Computed values

rev-vdW-DF2 gives an ordered monolayer of the phosphonic acid C11H25O3P (R-PO(OH)2 → RPO3H* + H*, R = undecyl, H* on a surface anion) on bare rutile TiO<sub>2</sub>(110) (5.23 molecules per nm², 2 per cell) (remark: this kind of calculation missed its lab check; sensitive to the slab's thickness; not every molecule is bonded to the surface; protons moved, so the layer isn't quite the equation's product) a film thickness from the topmost atom of the uncoated substrate to the topmost atom of the monolayer, ignoring hydrogen of 15.5 Å. rev-vdW-DF2 predicts that an ordered monolayer of the phosphonic acid C11H25O4P (R-PO(OH)2 → RPO3H* + H*, R = 11-hydroxyundecyl, H* on a surface anion) on pristine (10-10) face of GaN (3.04 molecules per nm², 1 per cell) (remark: this kind of calculation missed its lab check; protons moved, so the layer isn't quite the equation's product) has a film thickness from the topmost atom of the uncoated substrate to the topmost atom of the monolayer, ignoring hydrogen of 11.1 Å.